First-principles data

* Sn6GeSi5 (No. 156), +1.5% biaxial strain in the (11-20) plane: PET-MAD-S 1.6+D3(BJ) (machine-learned potential) V/N 27.9 Å3/atom
* Al3Pt2 (No. 194): PET-OMat-S (machine-learned potential) V/N 17.4 Å3/atom
* AuInAs2 (No. 12), +1.6% biaxial strain in the (001) plane: PBEsol V/N 21.9 Å3/atom
* Sc4SrCdO8 (No. 162): PBEsol V/N 16.1 Å3/atom
* AgEuTeF (No. 129): r²SCAN V/N 22.3 Å3/atom
* AlGaCu2Se4 (No. 39): PBEsol V/N 21.7 Å3/atom
* sodium bismuth sulfide (NaBiS2) (No. 70): PET-MAD-S 1.6+D3(BJ) (machine-learned potential) V/N 22.9 Å3/atom
* Ta4Te7S (No. 6): rev-vdW-DF2 V/N 25.6 Å3/atom
* MoNb7 (No. 123), +1.5% biaxial strain in the (110) plane: HSE06 V/N 17.6 Å3/atom
* Sn8PtNi7 (No. 164): vdW-DF V/N 18.9 Å3/atom
* NbZr4CN4 (No. 160), +2.4% biaxial strain in the (0001) plane: PET-MAD-S 1.6 (machine-learned potential) V/N 12.4 Å3/atom
* Mn2Se3 (No. 167): PBEsol V/N 17.6 Å3/atom
* WSSe (P3m1): r2SCAN+D3(BJ) V/N 19.2 Å3/atom
* chloroaniline (C6H6ClN) (No. 11): rVV10 V/N 10.5 Å3/atom
* In2NiCu3Au2 (No. 38): MACE-MPA-0 (machine-learned potential) V/N 15.9 Å3/atom
* AlAgBaH6 (No. 216): PBEsol V/N 12.5 Å3/atom
* Hg2GaAlCl4 (Cm): PET-OMat-S (machine-learned potential) V/N 34.4 Å3/atom
* MoNb2O8 (No. 35), at 5 GPa: MS-PBEl V/N 13.8 Å3/atom
* WGeO4 (Pnna), +1% biaxial strain in the (001) plane: r²SCAN V/N 13.3 Å3/atom
* SrPt2Zn3 (P6/mmm): PBEsol V/N 18.0 Å3/atom
* VHfTi2N4 (No. 160), +3% biaxial strain in the (0001) plane: MACE-MPA-0 (machine-learned potential) V/N 10.3 Å3/atom
* InAl5Sb2As4 (No. 156): revTPSS V/N 25.9 Å3/atom
* Ti4Mo3 (Cm): PET-MAD-S 1.6 (machine-learned potential) V/N 16.4 Å3/atom
* NiPd4 (No. 166), spins alternating (11-20) planes: r²SCAN V/N 14.3 Å3/atom
* BeHg4Te5 (I-4): PET-OMat-S (machine-learned potential) V/N 33.4 Å3/atom
* Ni2PdFeN (No. 123): TM V/N 10.8 Å3/atom
* Sn3Ti3Ta2Zr (No. 38): PET-MAD-S 1.6 (machine-learned potential) V/N 19.6 Å3/atom
* Y3In3ZrTe8 (R-3m): r²SCAN V/N 34.9 Å3/atom
* Al3CoMn2 (No. 123), +3% biaxial strain in the (001) plane: PBEsol V/N 12.2 Å3/atom
* Li2MgSi (F-43m): revTPSS V/N 16.1 Å3/atom
* Ga2AlN3 (P3m1): PET-OMat-S (machine-learned potential) V/N 11.4 Å3/atom
* Ga4Mn3PdY2 (No. 115): r²SCAN V/N 18.6 Å3/atom